formula & symmetry & system & theory & remark & result \\
\hline
Li2CaMgI6 & R3 & - & SevenNet-l3i5 (machine-learned potential) & - & Voigt–Reuss–Hill shear modulus 8.47 GPa; Young's modulus E in the Hill approximation 22.39 GPa; elastic stiffness c11 30.86 GPa; elastic stiffness c12 14.48 GPa; elastic stiffness c13 15.43 GPa; elastic stiffness c33 36.73 GPa \\
La$_2$Ni$_3$Pt & R$\bar{3}$m, no. 166 & with the lattice vectors of Ca$_2$PtNi$_3$ & MACE-MPA-0 (machine-learned potential) & - & Voigt–Reuss–Hill shear modulus 41.80 GPa; Young's modulus E in the Hill approximation 115.0 GPa; elastic stiffness c11 226.7 GPa; elastic stiffness c12 132.0 GPa; elastic stiffness c13 117.6 GPa; elastic stiffness c33 205.0 GPa \\
Ti3Te2Se & R32 & on the lattice of Zr3Te2Se & PET-OMat-S (machine-learned potential) & - & Voigt–Reuss–Hill shear modulus 40.83 GPa; Young's modulus E in the Hill approximation 94.09 GPa; elastic stiffness c11 83.02 GPa; elastic stiffness c12 12.01 GPa; elastic stiffness c13 24.98 GPa; elastic stiffness c33 129.8 GPa \\
AgCo$_3$NbNi & Cm, no. 8 & Cm ordered phase, 42% dissimilar pairs & MACE-MPA-0 (machine-learned potential) & - & Voigt–Reuss–Hill shear modulus 86.42 GPa; Young's modulus E in the Hill approximation 226.7 GPa; maximum zone-centre phonon frequency ω$_{max}$ of the modelled cell 306.8 1/cm; relative energy vs. R3m ordering -1.765 meV per atom; polycrystalline Poisson's ratio ν (Hill average) 0.311; polycrystalline P-wave velocity 5.791 km s⁻¹ \\
CFSr & C2/m, no. 12 & - & r²SCAN & - & Voigt–Reuss–Hill shear modulus 19.62 GPa; Young's modulus E in the Hill approximation 52.87 GPa; polycrystalline Poisson's ratio ν (Hill average) 0.347; polycrystalline P-wave velocity 4.758 km s⁻¹; polycrystalline transverse sound velocity 2.302 km s⁻¹ \\
Al$_3$Hf$_4$Ti & Fmmm, no. 69 & - & SevenNet-l3i5 (machine-learned potential) & - & Voigt–Reuss–Hill shear modulus 29.15 GPa; Young's modulus E in the Hill approximation 80.82 GPa; polycrystalline Poisson's ratio ν (Hill average) 0.386; polycrystalline P-wave velocity 4.142 km s⁻¹; polycrystalline transverse sound velocity 1.784 km s⁻¹; Θ$_D$ (elastic) 224.5 K \\
Co2PtPd8 & C2/m & - & MACE-MPA-0 (machine-learned potential) & - & Voigt–Reuss–Hill shear modulus 62.31 GPa; Young's modulus E in the Hill approximation 166.9 GPa; polycrystalline Poisson's ratio ν (Hill average) 0.340; polycrystalline P-wave velocity 4.638 km s⁻¹; polycrystalline transverse sound velocity 2.285 km s⁻¹; Θ$_D$ (elastic) 311.6 K \\
Al$_3$Co$_3$Cu & R3m, no. 160 & - & EAM (force field) & doubtful: it relaxed to a cell whose proportions differ from the given one's by over 8% & Voigt–Reuss–Hill shear modulus 37.09 GPa; Young's modulus E in the Hill approximation 97.61 GPa; elastic stiffness c11 142.2 GPa; elastic stiffness c12 62.19 GPa; elastic stiffness c13 54.74 GPa; elastic stiffness c33 168.7 GPa \\
Hf$_3$Pt & Pm$\bar{3}$n, no. 223 & - & MACE-MPA-0 (machine-learned potential) & - & Voigt–Reuss–Hill shear modulus 23.29 GPa; Young's modulus E in the Hill approximation 66.04 GPa; elastic stiffness c11 202.9 GPa; elastic stiffness c12 98.72 GPa; elastic stiffness c44 12.66 GPa; polycrystalline Poisson's ratio ν (Hill average) 0.417 \\
Ag3GaTe4 & I-42m & - & PET-OMat-S (machine-learned potential) & - & Voigt–Reuss–Hill shear modulus 4.66 GPa; Young's modulus E in the Hill approximation 13.45 GPa; elastic stiffness c11 42.93 GPa; elastic stiffness c12 38.69 GPa; elastic stiffness c13 38.18 GPa; elastic stiffness c33 47.08 GPa \\
HfS$_3$SeSn & Pm, no. 6 & - & rev-vdW-DF2 & - & Voigt–Reuss–Hill shear modulus 18.43 GPa; Young's modulus E in the Hill approximation 46.53 GPa; polycrystalline Poisson's ratio ν (Hill average) 0.262 \\
ordered MgHf$_{0.5}$Zr$_{0.5}$RhGa & P$\bar{4}$m2, no. 115 & - & PET-OMat-S (machine-learned potential) & - & Voigt–Reuss–Hill shear modulus 36.99 GPa; Young's modulus E in the Hill approximation 100.3 GPa; elastic stiffness c11 182.3 GPa; elastic stiffness c12 55.84 GPa; elastic stiffness c13 105.8 GPa; elastic stiffness c33 144.8 GPa \\
KYIn2I6 & R3 & - & SevenNet-l3i5 (machine-learned potential) & - & Voigt–Reuss–Hill shear modulus 1.83 GPa; Young's modulus E in the Hill approximation 4.85 GPa; elastic stiffness c11 7.93 GPa; elastic stiffness c12 4.56 GPa; elastic stiffness c13 3.64 GPa; elastic stiffness c33 4.46 GPa \\
CoSiTi & F$\bar{4}$3m, no. 216 & - & SevenNet-l3i5 (machine-learned potential) & - & Voigt–Reuss–Hill shear modulus 44.31 GPa; Young's modulus E in the Hill approximation 123.4 GPa; elastic stiffness c11 254.5 GPa; elastic stiffness c12 158.8 GPa; elastic stiffness c44 42.11 GPa; polycrystalline Poisson's ratio ν (Hill average) 0.392 \\
Ta8Zn & I4/mmm & - & PET-OMAD-S (machine-learned potential) & - & Voigt–Reuss–Hill shear modulus 38.82 GPa; Young's modulus E in the Hill approximation 108.6 GPa; elastic stiffness c11 201.9 GPa; elastic stiffness c12 176.8 GPa; elastic stiffness c13 158.6 GPa; elastic stiffness c33 222.0 GPa \\
CrPt$_4$ & P$\bar{1}$, no. 2 & - & PET-OMat-S (machine-learned potential) & - & Voigt–Reuss–Hill shear modulus 80.39 GPa; Young's modulus E in the Hill approximation 213.9 GPa; polycrystalline Poisson's ratio ν (Hill average) 0.330; polycrystalline P-wave velocity 4.156 km s⁻¹; polycrystalline transverse sound velocity 2.092 km s⁻¹; Θ$_D$ (elastic) 282.9 K \\
BeHg$_2$Se$_2$Te & P3m1, no. 156 & - & GGA-PBEsol & - & Voigt–Reuss–Hill shear modulus 19.11 GPa; Young's modulus E in the Hill approximation 51.19 GPa; elastic stiffness c11 76.91 GPa; elastic stiffness c12 36.12 GPa; elastic stiffness c13 38.48 GPa; elastic stiffness c33 103.6 GPa \\
In₅GaAlN₇ & R3m & - & PET-MAD-S 1.6 (machine-learned potential) & - & Voigt–Reuss–Hill shear modulus 99.61 GPa; Young's modulus E in the Hill approximation 256.7 GPa; elastic stiffness c11 348.7 GPa; elastic stiffness c12 158.9 GPa; elastic stiffness c13 96.96 GPa; elastic stiffness c33 418.0 GPa \\
Al$_7$CoCu$_6$ & P2/m, no. 10 & - & MACE-MPA-0 (machine-learned potential) & - & Voigt–Reuss–Hill shear modulus 28.18 GPa; Young's modulus E in the Hill approximation 78.22 GPa; polycrystalline Poisson's ratio ν (Hill average) 0.388; polycrystalline P-wave velocity 5.161 km s⁻¹; polycrystalline transverse sound velocity 2.210 km s⁻¹; Θ$_D$ (elastic) 316.8 K \\
Ca2PdIrIn & Pnma & - & PET-OMat-S (machine-learned potential) & - & Voigt–Reuss–Hill shear modulus 28.22 GPa; Young's modulus E in the Hill approximation 74.47 GPa; maximum zone-centre phonon frequency ω$_{max}$ of the modelled cell 202.3 1/cm; total energy with respect to the Pmmn configuration with 0% unlike-atom pairs 15.59 meV per atom; polycrystalline Poisson's ratio ν (Hill average) 0.320; polycrystalline P-wave velocity 3.853 km s⁻¹ \\
AuPd$_3$Zn & C2/c, no. 15 & - & PET-OMat-S (machine-learned potential) & - & Voigt–Reuss–Hill shear modulus 34.11 GPa; Young's modulus E in the Hill approximation 94.91 GPa; polycrystalline Poisson's ratio ν (Hill average) 0.391; polycrystalline P-wave velocity 3.924 km s⁻¹; polycrystalline transverse sound velocity 1.660 km s⁻¹; Θ$_D$ (elastic) 223.6 K \\
AlHgZr$_2$ & P4/mmm, no. 123 & - & SevenNet-l3i5 (machine-learned potential) & - & Voigt–Reuss–Hill shear modulus 30.89 GPa; Young's modulus E in the Hill approximation 84.45 GPa; elastic stiffness c11 137.2 GPa; elastic stiffness c12 93.69 GPa; elastic stiffness c13 93.79 GPa; elastic stiffness c33 119.5 GPa \\
MgMoO$_6$Pb$_2$ & C2/m, no. 12 & - & PET-OMat-S (machine-learned potential) & - & Voigt–Reuss–Hill shear modulus 50.71 GPa; Young's modulus E in the Hill approximation 134.0 GPa; polycrystalline Poisson's ratio ν (Hill average) 0.321; polycrystalline P-wave velocity 4.890 km s⁻¹; polycrystalline transverse sound velocity 2.510 km s⁻¹; Θ$_D$ (elastic) 355.9 K \\
BiCl$_6$Cs$_2$Li & Fm$\bar{3}$m, no. 225 & - & PET-OMAD-S (machine-learned potential) & - & Voigt–Reuss–Hill shear modulus 11.23 GPa; Young's modulus E in the Hill approximation 28.77 GPa; elastic stiffness c11 36.15 GPa; elastic stiffness c12 14.77 GPa; elastic stiffness c44 11.61 GPa; polycrystalline Poisson's ratio ν (Hill average) 0.281 \\